When EuMgZnAl (F-43m) (at 1.5 GPa) is calculated with HSE06, the density of electronic states g(E) within roughly 0.2 eV on either side of the Fermi level is 0.300 states/eV per atom, the spin polarization P close to the Fermi level is 14.45 % and the largest atomic spin magnetic moment is 6.910 μB.
We ran r2SCAN+D3(BJ)-ATM+SOC on tetragonal PdAuAgCu (P4mm) and found that its density of electronic states g(E) within roughly 0.2 eV on either side of the Fermi level is 0.296 states/eV per atom and its Fermi-surface average of vF is 8.518 10⁵ m/s.
When VNb2CN2 (I4/mmm) is calculated with LAK, the density of electronic states g(E) within roughly 0.2 eV on either side of the Fermi level is 0.481 states/eV per atom.
When CaLa3 (P-6m2) (on the lattice of CaY3) is calculated with HSE12s, the density of electronic states g(E) within roughly 0.2 eV on either side of the Fermi level is 1.321 states/eV per atom.
We ran PBEsol on cubic NbCr2 (Fd-3m) (keeping the VCr2 lattice) and found that its density of electronic states g(E) within roughly 0.2 eV on either side of the Fermi level is 1.129 states/eV per atom and its largest atomic spin magnetic moment is 0.000 μB.
We ran PBEsol on VTiCN (R-3m) and found that its density of electronic states g(E) within roughly 0.2 eV on either side of the Fermi level is 0.442 states/eV per atom, its isotropic shear modulus μ (Hill approximation) is 205.8 GPa, its Hill-averaged Young's modulus is 504.7 GPa, its C11 is 587.9 GPa, its C12 is 161.3 GPa and its C13 is 174.8 GPa.
We ran PBEsol on tetragonal Mg2LaZn2 (I4/mmm) (-3% (110) biaxial strain) and found that its density of electronic states g(E) within roughly 0.2 eV on either side of the Fermi level is 0.880 states/eV per atom and its mean biaxial stress (tension positive) is -2.991 GPa.
We ran r2SCAN+SOC on tetragonal ScZr4TiSi4 (P4/m) and found that its density of electronic states g(E) within roughly 0.2 eV on either side of the Fermi level is 0.891 states/eV per atom.
We ran HSE06 on tetragonal Zr2AgAl (P4/mmm) and found that its density of electronic states g(E) within roughly 0.2 eV on either side of the Fermi level is 0.722 states/eV per atom and its Fermi-surface average of vF is 3.964 10⁵ m/s.
We ran r2SCAN+SOC on A15 Cr3Pt (under an applied pressure of 3 GPa) and found that its density of electronic states g(E) within roughly 0.2 eV on either side of the Fermi level is 1.403 states/eV per atom.
When tetragonal SrMg2Lu (P4/mmm) is calculated with r2SCAN, the density of electronic states g(E) within roughly 0.2 eV on either side of the Fermi level is 0.925 states/eV per atom, the directionally averaged bare plasma frequency is 4.023 eV, the in-plane Drude plasma frequency is 4.427 eV, the Drude plasma energy ħω_p along the c axis is 3.059 eV, the direction-averaged ρλ is 14.31 10⁻¹⁶ Ω m² and the ab-plane ρ × λ is 12.02 10⁻¹⁶ Ω m².
We ran HSE06 on orthorhombic Sc3Sb2Se (Immm) and found that its density of electronic states g(E) within roughly 0.2 eV on either side of the Fermi level is 0.288 states/eV per atom, its isotropic shear modulus μ (Hill approximation) is 46.99 GPa, its Hill-averaged Young's modulus is 117.0 GPa, its Poisson's ratio (Hill) is 0.245, its longitudinal sound velocity vl (polycrystalline) is 5.084 km s⁻¹ and its transverse sound velocity vt of the polycrystalline aggregate is 2.956 km s⁻¹.
We ran r2SCAN on orthorhombic ordered Hf0.5Ti0.5W3 (Cmmm) and found that its density of electronic states g(E) within roughly 0.2 eV on either side of the Fermi level is 0.906 states/eV per atom.
We ran LDA on hexagonal LaNi3Cu2 (P6/mmm) (-1.2% (0001) biaxial strain) and found that its density of electronic states g(E) within roughly 0.2 eV on either side of the Fermi level is 0.564 states/eV per atom.
When tetragonal LaLuS2 (P4/mmm) is calculated with PBEsol, the density of electronic states g(E) within roughly 0.2 eV on either side of the Fermi level is 0.517 states/eV per atom, the Fermi-surface average of vF is 6.969 10⁵ m/s, the isotropic shear modulus μ (Hill approximation) is 40.05 GPa, the Hill-averaged Young's modulus is 105.8 GPa, the C11 is 150.8 GPa and the C12 is 118.7 GPa.
When tetragonal CaPd2P2 (P4/mmm) is calculated with LAK, the density of electronic states g(E) within roughly 0.2 eV on either side of the Fermi level is 0.311 states/eV per atom.
We ran PBEsol on gamma-titanium aluminide (P4/mmm) and found that its density of electronic states g(E) within roughly 0.2 eV on either side of the Fermi level is 0.924 states/eV per atom and its Fermi-surface average of vF is 3.616 10⁵ m/s.
When tetragonal Mo2IrSi3 (P4/mmm) (under biaxial strain of +3% in the (110) plane, other dimensions fixed) is calculated with PBEsol, the density of electronic states g(E) within roughly 0.2 eV on either side of the Fermi level is 0.676 states/eV per atom, the energy relative to the unstrained structure is 37.54 meV per atom and the mean biaxial stress (tension positive) is 13.73 GPa.
When Mn2FeAl3 (P4/mmm) is calculated with r2SCAN (remark: doubtful: it relaxed to a cell whose proportions differ from the given one's by over 8%), the density of electronic states g(E) within roughly 0.2 eV on either side of the Fermi level is 0.522 states/eV per atom, the spin polarization P close to the Fermi level is -47.28 %, the isotropic shear modulus μ (Hill approximation) is 64.86 GPa, the Hill-averaged Young's modulus is 148.1 GPa, the C11 is 256.1 GPa and the C12 is 59.62 GPa.
We ran r2SCAN+D3(BJ)+SOC on tetragonal Y4LiZn (P4/mmm) and found that its density of electronic states g(E) within roughly 0.2 eV on either side of the Fermi level is 1.189 states/eV per atom.
We ran sX-LDA on tetragonal CuNi2Al3 (P4/mmm) and found that its density of electronic states g(E) within roughly 0.2 eV on either side of the Fermi level is 0.213 states/eV per atom.
When rhombohedral LaPdAs2 (R-3m) is calculated with TM, the density of electronic states g(E) within roughly 0.2 eV on either side of the Fermi level is 0.681 states/eV per atom and the Fermi-surface average of vF is 3.506 10⁵ m/s.
We ran LDA on hexagonal Ti2RuPdGa2 (P-6m2) (under an applied pressure of 12 GPa) and found that its density of electronic states g(E) within roughly 0.2 eV on either side of the Fermi level is 0.549 states/eV per atom.
We ran r2SCAN+SOC on RbAgAsCl6 (C2) (remark: doubtful: the average over energy may be far from the value at the Fermi level itself, and can even change the other way) and found that its density of electronic states g(E) within roughly 0.2 eV on either side of the Fermi level is 0.580 states/eV per atom.
When monoclinic Cu4Pt (C2/m) is calculated with LDA, the density of electronic states g(E) within roughly 0.2 eV on either side of the Fermi level is 0.336 states/eV per atom.
We ran HSEsol on beta-MoGe2 (I4/mmm) (+1.6% uniaxial strain along [001]) and found that its density of electronic states g(E) within roughly 0.2 eV on either side of the Fermi level is 0.097 states/eV per atom, its energy relative to the unstrained structure is 4.511 meV per atom and its axial stress under uniaxial loading (tensile positive) is 5.967 GPa.
We ran WC on cubic YAuZnIn (F-43m) and found that its density of electronic states g(E) within roughly 0.2 eV on either side of the Fermi level is 0.327 states/eV per atom and its Fermi-surface average of vF is 9.363 10⁵ m/s.
When BaAgAl (P4/nmm) (on the lattice of BaAgSn) is calculated with r2SCAN, the density of electronic states g(E) within roughly 0.2 eV on either side of the Fermi level is 1.018 states/eV per atom, the directionally averaged bare plasma frequency is 3.058 eV, the in-plane Drude plasma frequency is 3.564 eV, the Drude plasma energy ħω_p along the c axis is 1.625 eV, the direction-averaged ρλ is 19.20 10⁻¹⁶ Ω m² and the ab-plane ρ × λ is 15.17 10⁻¹⁶ Ω m².
When cubic RuNiCuGa (F-43m) is calculated with HISS, the density of electronic states g(E) within roughly 0.2 eV on either side of the Fermi level is 0.536 states/eV per atom, the Fermi-surface average of vF is 6.061 10⁵ m/s, the isotropic shear modulus μ (Hill approximation) is 83.14 GPa, the Hill-averaged Young's modulus is 220.4 GPa, the C11 is 268.6 GPa and the C12 is 180.8 GPa.
We ran PBEsol on tetragonal Ba2AuSb (P4/mmm) (keeping the Sr2AuSb lattice) and found that its density of electronic states g(E) within roughly 0.2 eV on either side of the Fermi level is 0.342 states/eV per atom, its Fermi-surface average of vF is 5.075 10⁵ m/s, its directionally averaged bare plasma frequency is 3.019 eV, its in-plane Drude plasma frequency is 2.335 eV, its Drude plasma energy ħω_p along the c axis is 4.056 eV and its direction-averaged ρλ is 30.75 10⁻¹⁶ Ω m².
When hexagonal Mg3PtAl3Ge2 (P-62m) is calculated with HSE06, the density of electronic states g(E) within roughly 0.2 eV on either side of the Fermi level is 0.161 states/eV per atom, the isotropic shear modulus μ (Hill approximation) is 50.20 GPa, the Hill-averaged Young's modulus is 126.5 GPa, the C11 is 156.2 GPa, the C12 is 46.51 GPa and the C13 is 59.32 GPa.
When cubic gallium selenide (Fm-3m) is calculated with r2SCAN+SOC, the density of electronic states g(E) within roughly 0.2 eV on either side of the Fermi level is 0.411 states/eV per atom and the Fermi-surface average of vF is 9.695 10⁵ m/s.